* (101) surface of α-cristobalite SiO2 with a single-silanol density of 4.9 nm⁻², O atom (in C8H24GeO2SbSi2; bonded to C and Ge; accepting an H bond from O; one of 2 alike) of the adsorbed product of the step O-Ge(OMe)3* + Sb(SiMe3)3 → O-Ge(OMe)2(Sb(SiMe3)2)* + SiMe3(OMe) (earlier: Ge(OMe)4 binds at O-H and loses OMe as MeOH), areal coverage of 0.61 per square nanometer: r2SCAN on r2SCAN+rVV10 geometries (remark: the product may have lower forms) Q_Bader of O (ground state) -1.19 e, difference between the highest and lowest initial-state O 1s shifts of like atoms 0.06 eV
* monoclinic HfO2(001) hydroxylated to 7.6 bridged OH groups/nm², surface O atom (bonded to 2 Hf, and to Hf of the adsorbate; 0.1 Å below the adsorbate-free surface's top heavy atom; O-Hf 2.05 to 2.15 Å, O-adsorbate Hf 2.03 Å; one of 2 alike) beside the adsorbed product of the step O-H* + O-Hf(NMe2)3* → (O)2Hf(NMe2)2* + HNMe2 (earlier: Hf(NMe2)4 binds at O-H and loses NMe2 as HNMe2), areal coverage of 0.95 per square nanometer: r2SCAN on r2SCAN+rVV10 geometries (remark: the product may have lower forms) Q_Bader of O (ground state) -1.27 e, atoms-in-molecules (AIM) charge on O with the core vacancy present and its charge counted -0.78 e, difference between the highest and lowest initial-state O 1s shifts of like atoms 0.12 eV
* bare hexagonal La2O3(0001), surface O atom (bonded to O and 3 La; 1.4 Å below the adsorbate-free surface's top heavy atom) beside reacted F2 (split into 2 × F (on La)), coverage 0.83 per nm²: r2SCAN on r2SCAN+rVV10 geometries (remark: other products may be lower) Q_Bader of O (ground state) -0.76 e
* baddeleyite (zirconia), Cu_Zr, charge -1, atom: O with 3 Zr at 2.04 to 2.18 Å, 3.1 Å from the defect: r2SCAN (remark: the ground state's spin is unsure) QTAIM atomic charge of O in the ground state -1.31 e, defect-induced change in the Bader charge on oxygen 0.05 e